{"compound": "PdP₂S₆", "space_group": "C2", "system": "isolated sheet, 1-layer", "method": "DFT (LDA)", "electron affinity χ [eV]": 5.4}
{"compound": "Li₂ZrF₆", "space_group": "P-31m", "system": "(10-10) facet, t_film = 12.9 Å", "method": "DFT-HSE06", "electron affinity χ [eV]": 1.4}
{"compound": "alpha-PbCl2-type MnF₂", "system": "(0 0 1) facet, t_film = 6.9 Å", "method": "HSEsol", "remark": "not the ground state", "electron affinity χ [eV]": 3.2}
{"compound": "Ta₂Se₃", "space_group": "P2₁/m", "system": "(1 1 0) facet, t_film = 11.9 Å", "method": "r²SCAN+SOC", "electron affinity χ [eV]": 3.5}
{"compound": "Ga₃AlP₃Sb", "space_group": "R3m", "system": "(11-20) facet, t_film = 4.0 Å", "method": "sX-LDA", "electron affinity χ [eV]": 3.8}
{"compound": "MgBeZn₂Te₄", "space_group": "P3m1", "system": "(11-20) facet, t_film = 10.6 Å", "method": "HISS", "electron affinity χ [eV]": 2.9}
{"compound": "CdSnGe₂O₆", "space_group": "C2/c", "system": "(0 0 1) facet, t_film = 10.5 Å", "method": "DFT (LDA)", "electron affinity χ [eV]": 4.4}
{"compound": "LuBiO₃", "space_group": "Pnma", "system": "(1 0 0) facet, t_film = 6.1 Å", "method": "DFT-r2SCAN", "electron affinity χ [eV]": 2.7}
{"compound": "ZrTeS₄", "system": "isolated sheet", "method": "DFT (LDA)", "electron affinity χ [eV]": 5.2}
{"compound": "CsO₄Br", "space_group": "I4₁/amd", "system": "(0 0 1) facet, t_film = 14.8 Å", "method": "HSE12s", "electron affinity χ [eV]": 2.7}
{"compound": "AsP₅", "system": "antimony-on-phosphorus substitution (Sb_P) (site 2 of 5) in a sheet, 1 out of 25", "method": "DFT-PBEsol", "remark": "doubtful", "electron affinity χ [eV]": 4.2}
{"compound": "Pb₂CdSTe₂", "space_group": "P-3m1", "system": "(10-10) facet, t_film = 11.3 Å", "method": "DFT-HSE06", "electron affinity χ [eV]": 4.1}
{"compound": "LiBaP", "space_group": "P-6m2", "system": "(11-20) surface, 13.1 Å film", "method": "DFT-r2SCAN", "electron affinity χ [eV]": 1.8}
{"compound": "Y₂CF₂", "system": "(11-20)-oriented film, ~7 Å thick, indexed on the ordered crystal's axes, outermost Y replaced by Sc", "method": "DFT-r2SCAN", "electron affinity χ [eV]": 2.0}
{"compound": "CuAl₂AsSe₂", "space_group": "I-4m2", "system": "(1 0 0) facet, t_film = 7.9 Å", "method": "PBEsol+D3(BJ)", "electron affinity χ [eV]": 4.2}
{"compound": "KAg₂VO₄", "space_group": "I-42m", "system": "(1 0 0) facet, t_film = 14.5 Å", "method": "r²SCAN+D3(BJ)-ATM", "electron affinity χ [eV]": 4.1}